Simulation summary

When As on Si's site next to N on Si's site in diamond cubic Si in Fd-3m (charge 0, C3v symmetry, local vibrational mode: the only one, 2-fold degenerate) is calculated with RPBE at r2SCAN's lattice, the harmonic wavenumber for a supercell of 64 lattice sites with single-k-point sampling is 668 cm-1. When the band of the bend of OH bonded to Si (the higher in wavenumber of 2 such; 7 modes per cell) on α-quartz SiO2(0001) with 9.7 geminal silanols per nm² (1.4 nm² supercell) is calculated with PBEsol (remark: such values missed their lab check in r2SCAN+rVV10), the intensity-weighted ⟨ν̃_harm⟩ is 1098 cm-1. When Mg on Al's site next to interstitial H in α-Al2O3 in R-3c (charge 0, C1 symmetry, local vibrational mode: the 3rd highest of 3, a bend or wag of H across its bond to O) is calculated with r²SCAN, the wave number within the harmonic approximation is 1040 cm-1 and the harmonic LVM frequency with one ¹⁶O located 1.00 Å from the defect H replaced by ¹⁸O is 1035 cm-1. When the complex formed by H in an interstitial position and a C-on-Si antisite defect in 4H-SiC (4H polytype, charge -1, Cs symmetry, local vibrational mode: the 3rd highest of 3, a bend or wag of H across its bond to C) is calculated with PBEsol at r2SCAN's lattice, the wave number within the harmonic approximation is 1286 cm-1. When the band of the bend of OH bonded to three In (the lower in wavenumber of 2 such; 3 modes per cell) at the reacting site before the step O-H* + HfCl4 → O-HfCl3* + HCl on hydroxylated bixbyite In2O3(111) slab carrying 3.4 bridge-bonded OH per nm² (1.8 nm² supercell) is calculated with PBEsol (remark: such values missed their lab check in r2SCAN+rVV10), the intensity-weighted ⟨ν̃_harm⟩ is 563 cm-1. We ran PBEsol on the band of the symmetric N-H stretch of weakly hydrogen-bonded NH2 bonded to Hf and Si (one mode per cell) at the reacting site before the step N-HfCl3* + NH3 → N-HfCl2(NH2)* + HCl (earlier: HfCl4 binds at N-H and loses Cl as HCl) on β-Si3N4(0001) with 6.0 NH2 and 6.0 NH per nm² (1.5 nm² cell) (remark: such values missed their lab check in r2SCAN+rVV10) and found that its wave number (harmonic) is 3331 cm-1. We ran ωB97X-D3(BJ) on gaseous MoHCl (name: chlorohydridomolybdenum) and found that its harmonic wavenumber of normal mode 1 of 3 in order of increasing frequency is 390 cm-1, its harmonic wavenumber of normal mode 2 of 3 in order of increasing frequency is 426 cm-1 and its harmonic wavenumber of normal mode 3 of 3 in order of increasing frequency is 1874 cm-1. When the band of the O-H stretch of weakly hydrogen-bonded OH bonded to three La (one mode per cell) on hydroxylated hexagonal La2O3(0001) with 10.0 × 10¹⁴ OH per cm² (1.2 nm² supercell) is calculated with rev-vdW-DF2 (remark: such values missed their lab check in r2SCAN+rVV10; one of several forms of this termination), the wave number (harmonic) is 3582 cm-1. We ran PBEsol at r2SCAN's lattice on the complex formed by H in an interstitial position and N at the O position in m-ZrO2 (charge +2, at a 3-fold site of O, C1 symmetry, local vibrational mode: the 2nd highest of 3, a bend or wag of H across its bond to N) and found that its wave number within the harmonic approximation is 1395 cm-1. We ran HSE06 at r2SCAN's lattice on the complex formed by H in an interstitial position and Y at the Hf position in HfSiO4 in I4_1/amd, No. 141 (charge 0, C1 symmetry, local vibrational mode: the highest of 4, mainly a stretch of O-H) (remark: rough, as the stretch pulls hard on its neighbours) and found that its wave number within the harmonic approximation is 3352 cm-1. We ran ωB97X-D3(BJ) on gaseous SnBr2I⁺ (singlet, cation of: dibromoiodotin) and found that its harmonic wavenumber of normal mode 1 of 6 in order of increasing frequency is 61 cm-1, its harmonic wavenumber of normal mode 2 of 6 in order of increasing frequency is 71 cm-1, its harmonic wavenumber of normal mode 3 of 6 in order of increasing frequency is 81 cm-1, its harmonic wavenumber of normal mode 4 of 6 in order of increasing frequency is 219 cm-1, its harmonic wavenumber of normal mode 5 of 6 in order of increasing frequency is 323 cm-1 and its harmonic wavenumber of normal mode 6 of 6 in order of increasing frequency is 340 cm-1. When the complex formed by a vacant O site and a N-on-O antisite defect in sinoite (Si2N2O) (charge -1, Cs symmetry, local vibrational mode: the highest of 2, an asymmetric Si-N-Si stretch) is calculated with r²SCAN (remark: its lab check passed, but had no case like this; the structure may be metastable in r2SCAN), the wave number within the harmonic approximation is 1297 cm-1 and the harmonic frequency ω with nitrogen-15 substituted for the defect's nitrogen-14 atom is 1264 cm-1. We ran ωB97X-D3(BJ) on gaseous WHCl2⁺ (triplet, cation of: dichlorohydridotungsten) and found that its harmonic wavenumber of normal mode 1 of 6 in order of increasing frequency is 74 cm-1, its harmonic wavenumber of normal mode 2 of 6 in order of increasing frequency is 92 cm-1, its harmonic wavenumber of normal mode 3 of 6 in order of increasing frequency is 477 cm-1, its harmonic wavenumber of normal mode 4 of 6 in order of increasing frequency is 482 cm-1, its harmonic wavenumber of normal mode 5 of 6 in order of increasing frequency is 663 cm-1 and its harmonic wavenumber of normal mode 6 of 6 in order of increasing frequency is 2125 cm-1. We ran ωB97X-D3(BJ) on gaseous CBr2I⁻ (singlet, anion of: dibromoiodomethyl radical) and found that its harmonic wavenumber of normal mode 1 of 6 in order of increasing frequency is 123 cm-1, its harmonic wavenumber of normal mode 2 of 6 in order of increasing frequency is 124 cm-1, its harmonic wavenumber of normal mode 3 of 6 in order of increasing frequency is 178 cm-1, its harmonic wavenumber of normal mode 4 of 6 in order of increasing frequency is 457 cm-1, its harmonic wavenumber of normal mode 5 of 6 in order of increasing frequency is 517 cm-1 and its harmonic wavenumber of normal mode 6 of 6 in order of increasing frequency is 518 cm-1. When the complex formed by a vacant Si site and B at the Si position in zinc blende SiGe (an ordered alloy, charge -1, Cs symmetry, local vibrational mode: the 2nd highest of 3) is calculated with r²SCAN (remark: a nearby empty level may soften the modes too much; another spin is lower in r2SCAN), the wave number within the harmonic approximation is 550 cm-1, the harmonic wavenumber for a supercell of 64 lattice sites with single-k-point sampling is 549 cm-1 and the harmonic vibrational frequency with the defect's ¹¹B replaced by ¹⁰B is 574 cm-1. We ran ωB97X-D3(BJ) on gaseous MnBr3⁺ (sextet, rearranged, cation of: manganese tribromide) and found that its harmonic wavenumber of normal mode 1 of 6 in order of increasing frequency is 23 cm-1, its harmonic wavenumber of normal mode 2 of 6 in order of increasing frequency is 37 cm-1, its harmonic wavenumber of normal mode 3 of 6 in order of increasing frequency is 100 cm-1, its harmonic wavenumber of normal mode 4 of 6 in order of increasing frequency is 133 cm-1, its harmonic wavenumber of normal mode 5 of 6 in order of increasing frequency is 336 cm-1 and its harmonic wavenumber of normal mode 6 of 6 in order of increasing frequency is 386 cm-1. We ran HSE06-D3(BJ) on the band of the bend of NH bonded to Al and Hf (the higher in wavenumber of 2 such; one mode per cell) at the reacting site after the step N-H* + HfCl4 → N-HfCl3* + HCl on AlN(10-10) surface with each top-layer Al capped by one NH2 and each top-layer N by one H (0.9 nm² supercell) (remark: the product may have lower forms) and found that its wave number (harmonic) is 995 cm-1. We ran ωB97X-D3(BJ) on gaseous InCl3 (name: indium trichloride) and found that its harmonic wavenumber of normal mode 1 of 6 in order of increasing frequency is 92 cm-1, its harmonic wavenumber of normal mode 2 of 6 in order of increasing frequency is 92 cm-1, its harmonic wavenumber of normal mode 3 of 6 in order of increasing frequency is 104 cm-1, its harmonic wavenumber of normal mode 4 of 6 in order of increasing frequency is 366 cm-1, its harmonic wavenumber of normal mode 5 of 6 in order of increasing frequency is 414 cm-1 and its harmonic wavenumber of normal mode 6 of 6 in order of increasing frequency is 414 cm-1. We ran PBEsol on the band of the symmetric Si-C stretch of CH3 bonded to Si (one mode per cell) at the reacting site after the step O-H* + SiMe3(NMe2) → O-SiMe3* + HNMe2 on hydroxylated monoclinic HfO2(-111), with 2.3 terminal OH and 2.3 bridging OH per nm² (1.3 nm² cell) (remark: such values missed their lab check in r2SCAN+rVV10; the product may have lower forms) and found that its wave number (harmonic) is 606 cm-1. We ran r²SCAN on the complex formed by H in an interstitial position and F at the O position in ZrSiO4 in I4_1/amd, No. 141 (charge -1, C1 symmetry, local vibrational mode: the 2nd highest of 4, a bend or wag of H across its bond to Si) (remark: a nearby empty level may soften the modes too much) and found that its wave number within the harmonic approximation is 1344 cm-1 and its vibrational frequency in the harmonic approximation with one nearby O labelled as ¹⁸O rather than ¹⁶O is 1343 cm-1. We ran ωB97X-D3(BJ) on gaseous NiCl2 (name: nickel dichloride) and found that its harmonic wavenumber of normal mode 1 of 4 in order of increasing frequency is 77 cm-1, its harmonic wavenumber of normal mode 2 of 4 in order of increasing frequency is 79 cm-1, its harmonic wavenumber of normal mode 3 of 4 in order of increasing frequency is 359 cm-1 and its harmonic wavenumber of normal mode 4 of 4 in order of increasing frequency is 522 cm-1. When the band of the Si-Ge stretch of GeH3 bonded to Si (mixed with the motion of the slab's own bonds; one mode per cell) at the reacting site after the step GeH4(g) → GeH3* + H* (at the two atoms of one dimer (bare Si and bare Si)) on clean Si0.75Ge0.25(001)-2×1 (2.4 nm² supercell) is calculated with r2SCAN+rVV10 (remark: the product may have lower forms), the wave number (harmonic) is 419 cm-1. We ran HSE06 at r2SCAN's lattice on the complex formed by H in an interstitial position and N at the O position in B1 MgO (charge 0, C3v symmetry, local vibrational mode: the highest of 2, mainly a stretch of N-H) and found that its wave number within the harmonic approximation is 3502 cm-1. When the complex formed by H in an interstitial position and a Si substitutional in diamond-cubic Ge (at the measured lattice, charge +1, C3v symmetry, local vibrational mode: the highest of 4, an asymmetric Si-H-Ge stretch) is calculated with r²SCAN (remark: rough, as the stretch pulls hard on its neighbours), the wave number within the harmonic approximation is 1964 cm-1, the harmonic wavenumber for a supercell of 64 lattice sites with single-k-point sampling is 1955 cm-1 and the ω_harm (defect H → D) is 1397 cm-1.